Computed values

We ran r2SCAN molecular dynamics on one impact of a neutral 25 eV Ar atom on reconstructed β-Si3N4(0001) surface, free of adsorbates (incidence along the surface normal, impact parameter 0.67 Å with respect to N at 0.5 Å depth and 1.64 Å with respect to Si at 0.9 Å depth, surface temperature 0 K, depth counted downward from the top host atom) (remark: one trajectory, not a mean) and found that its gain in potential energy (at 42 fs) is 10.65 eV, its gain in potential energy (at 55.1 fs) is 15.21 eV, its gain in potential energy (at 116.8 fs) is 15.76 eV, its gain in potential energy (at 167.3 fs) is 11.91 eV, its gain in potential energy (at 220.2 fs) is 6.36 eV and its gain in potential energy (at 253.4 fs) is 6.47 eV.
We ran r2SCAN molecular dynamics on one impact of a neutral 5 eV H atom on uncovered W(110) substrate (θ = 0° from the surface normal, impact parameter b = 0.87 Å (W, top layer) and 0.84 Å (W, depth 2.1 Å), T_slab = 0 K, depth = 0 at the topmost host atom, negative above) (remark: one trajectory, not a mean; leaves out the loss to the electrons, which may be larger) and found that its gain in potential energy (at 0.3 fs) is -0.57 eV, its gain in potential energy (at 2.1 fs) is -1.74 eV, its gain in potential energy (at 3.8 fs) is -2.33 eV, its gain in potential energy (at 5.7 fs) is 1.12 eV, its gain in potential energy (at 6 fs) is 1.35 eV and its gain in potential energy (at 7.8 fs) is -2.07 eV.
When the recoil ejection of Mo from the surface of ML MoS2:Cl (Cl in place of S, 2.9 per nm²) (single MD trajectory, 12.14 eV outward normal recoil of Mo (4 Mo-S, 2 Mo-Cl surface bonds, depth 1.90 Å below the top atom), cell area 1.40 nm², 0 K) is calculated with r2SCAN molecular dynamics, the gain in potential energy (at 140.9 fs) is 7.71 eV, the gain in potential energy (at 174.57 fs) is 8.13 eV, the gain in potential energy (at 211.35 fs) is 7.73 eV, the gain in potential energy (at 307.38 fs) is 7.85 eV, the gain in potential energy (at 369.62 fs) is 8.40 eV and the gain in potential energy (at 407.02 fs) is 7.34 eV.
We ran r2SCAN molecular dynamics on one impact of a neutral 25 eV Kr atom on Si0.5Ge0.5(100)-2×1 passivated with one chlorine atom per dimer atom (impinging along the normal, aimed 0.1 Å from the highest Si, with the line 0.64 Å from an Cl atom 1.9 Å over the top and 0.10 Å from an Si atom in the top level, surface at 0 K, depths below the host's highest atom (above it negative)) (remark: one trajectory, not a mean) and found that its gain in potential energy (at 378.5 fs) is 11.54 eV and its gain in potential energy (at 546.4 fs) is 11.05 eV.
We ran r2SCAN molecular dynamics on one impact of a neutral 5 eV O atom on reconstructed amorphous SiO2 with F (incidence along the surface normal, impact parameter 0.56 Å with respect to F at 1.4 Å depth and 0.92 Å with respect to Si at 2.3 Å depth, surface temperature 0 K, depth counted downward from the top host atom) (remark: the total energy wasn't well conserved; one trajectory, not a mean; a learned potential made the glass) and found that its gain in potential energy (at 1.2 fs) is -0.03 eV, its gain in potential energy (at 9.3 fs) is 0.05 eV, its gain in potential energy (at 17.8 fs) is 1.52 eV, its gain in potential energy (at 32.7 fs) is 1.88 eV, its gain in potential energy (at 47.7 fs) is 2.25 eV and its gain in potential energy (at 64 fs) is 2.35 eV.
We ran r2SCAN molecular dynamics on one impact of a neutral 50 eV Ar atom on clean Ge(100) surface with the p(2×2) buckled-dimer reconstruction (incident along the normal, aimed at a point 0.1 Å from the middle of the widest gap between the top atoms, on a line that passes 1.88 Å from Ge 1.6 Å below the top and 0.26 Å from Ge 3.0 Å below the top, slab at 0 K, depth below the host's uppermost atom (above it counts as negative)) (remark: one trajectory, not a mean) and found that its gain in potential energy (at 0.8 fs) is -0.03 eV, its gain in potential energy (at 5 fs) is 0.00 eV, its gain in potential energy (at 9.2 fs) is 0.19 eV, its gain in potential energy (at 13.4 fs) is 0.95 eV, its gain in potential energy (at 17.7 fs) is 3.44 eV and its gain in potential energy (at 22.1 fs) is 9.88 eV.
We ran r2SCAN molecular dynamics on one impact of a neutral 50 eV Ar atom on Mo(110) surface with θ_O = 0.5 ML in threefold hollow sites and (2×1) order (75° from the surface normal, b = 1.74 Å from O (1.1 Å above the top) and b = 1.92 Å from O (1.1 Å above the top), T_slab = 0 K, depth below the uppermost host atom, negative above) (remark: one trajectory, not a mean) and found that its gain in potential energy (at 165.8 fs) is 5.79 eV and its gain in potential energy (at 207.7 fs) is 4.60 eV.
When the recoil ejection of AlF from the surface of rearranged form of amorphous Al2O3 with F, then modified (O replaced by 2 F: 0.9 per nm²) (outward-normal kick to the whole AlF group incl. shared ligands, 3 Al-O, 1 Al-F and 1 F-Al bonds to the surface, Al 3.95 Å below the highest atom, 1.11 nm² cell, 0 K, one trajectory, 27.5 eV recoil) is calculated with r2SCAN molecular dynamics (remark: a learned potential made the glass), the gain in potential energy (at 5.09 fs) is 2.66 eV, the gain in potential energy (at 10.61 fs) is 7.28 eV, the gain in potential energy (at 16.87 fs) is 11.04 eV, the gain in potential energy (at 23.86 fs) is 12.16 eV, the gain in potential energy (at 33.2 fs) is 12.79 eV and the gain in potential energy (at 43.93 fs) is 14.45 eV.
We ran r2SCAN molecular dynamics on one impact of a neutral 50 eV Ar atom on bare Cu(111) (incident at 30° from the normal, on a line that passes 0.53 Å from Cu at the top and 1.92 Å from Cu at the top, slab at 0 K, depths below the host's highest atom, negative above it) (remark: one trajectory, not a mean) and found that its gain in potential energy (at 149.7 fs) is 20.14 eV and its gain in potential energy (at 526.4 fs) is 7.32 eV.
We ran r2SCAN molecular dynamics on the recoil ejection of Cl from the surface of H-passivated Si(110) (initially one H per top-layer Si) with HCl added at a coverage of 2.4 nm⁻² (individual trajectory of chlorine recoiling perpendicularly outward from 1.01 Å below the slab's highest atom, initial kinetic energy 9.322 eV, 1 Cl–Si bond to the surface, 0 K, 1.25 nm² cell) and found that its gain in potential energy (at 7.6 fs) is 0.22 eV, its gain in potential energy (at 15.4 fs) is 0.79 eV, its gain in potential energy (at 22.2 fs) is 1.45 eV, its gain in potential energy (at 30.88 fs) is 2.30 eV, its gain in potential energy (at 40.28 fs) is 3.01 eV and its gain in potential energy (at 50.56 fs) is 3.74 eV.
We ran r2SCAN molecular dynamics on the recoil ejection of Al from the surface of uncovered Al(100) substrate (kick along the outward normal to Al, 12 Al-Al bonds to the surface, 2.03 Å below the highest atom, 1.27 nm² cell at 0 K, one trajectory at 12.36 eV recoil) and found that its gain in potential energy (at 51.96 fs) is 4.25 eV, its gain in potential energy (at 60.12 fs) is 5.02 eV, its gain in potential energy (at 70.64 fs) is 6.79 eV, its gain in potential energy (at 80.14 fs) is 7.64 eV, its gain in potential energy (at 92.55 fs) is 7.04 eV and its gain in potential energy (at 106.24 fs) is 7.64 eV.
We ran r2SCAN molecular dynamics on the recoil ejection of H2O from the surface of HBr-dosed clean amorphous HfO2, 5.0 HBr/nm² (one run with H2O recoiling as a unit at an initial 4.162 eV along the outward normal, bound to the surface by 1 O–Hf bond, its O starting 3.60 Å below the uppermost atom, 1.19 nm² supercell at 0 K) (remark: may be off, as the trajectory didn't conserve energy well; a learned potential made the glass) and found that its gain in potential energy (at 8.03 fs) is 0.46 eV, its gain in potential energy (at 17.26 fs) is 1.56 eV, its gain in potential energy (at 28.34 fs) is 2.08 eV, its gain in potential energy (at 46.98 fs) is 2.23 eV, its gain in potential energy (at 93.32 fs) is 2.57 eV and its gain in potential energy (at 120.32 fs) is 2.27 eV.